GeSb2Se4 (R3m), freestanding sheet, 2L by r²SCAN+rVV10 → cleavage energy Ecl 0.37 J m⁻²